Simulation summary

| formula | space group | case | functional | remark | result |
|---|---|---|---|---|---|
| GaScCuC2 | #115 | - | DFT (PBEsol) | - | DOS near E_F (about ±0.2 eV) 0.815 states/eV per atom |
| PbSi7 | #160 | - | vdW-DF | - | DOS near E_F (about ±0.2 eV) 0.115 states/eV per atom |
| SnMgNi4 | #187 | at 10 GPa | DFT (PBE) | - | DOS near E_F (about ±0.2 eV) 0.603 states/eV per atom |
| W2Al | #69 | - | rev-vdW-DF2 | - | DOS near E_F (about ±0.2 eV) 0.534 states/eV per atom; mean carrier speed at the Fermi energy 5.628 10⁵ m/s |
| TiSe2 | - | atomically thin sheet | r²SCAN+rVV10 | - | DOS near E_F (about ±0.2 eV) 0.248 states/eV per atom |
| PtSb | P63/mmc | started as wurtzite | DFT (PBEsol) | doubtful | DOS near E_F (about ±0.2 eV) 0.617 states/eV per atom; mean carrier speed at the Fermi energy 7.008 10⁵ m/s |
| GaNi2 | #194 | - | DFT (PBE) | doubtful | DOS near E_F (about ±0.2 eV) 0.480 states/eV per atom |
| ZrMoS4 | #65 | at 3 GPa | DFT (PBEsol) | - | DOS near E_F (about ±0.2 eV) 0.706 states/eV per atom |
| HgAg2Ge | #216 | constrained to the Ag2HgSn lattice | revTPSS | - | DOS near E_F (about ±0.2 eV) 0.433 states/eV per atom; mean carrier speed at the Fermi energy 8.544 10⁵ m/s |
| MoW6Ta | #10 | (001) biaxial strain, ε_∥ = +2%, ε_⊥ = 0 | WC | - | DOS near E_F (about ±0.2 eV) 0.430 states/eV per atom |
| rocksalt YP | - | - | DFT (PBE) | - | DOS near E_F (about ±0.2 eV) 0.106 states/eV per atom |
| ReSSe | #160 | - | r²SCAN+rVV10 | - | DOS near E_F (about ±0.2 eV) 0.671 states/eV per atom; mean carrier speed at the Fermi energy 3.630 10⁵ m/s |